DFT results

[r2SCAN meta-GGA] AuGeHSr (P3m1): magnetization M = 0.00 Bohr magnetons per atom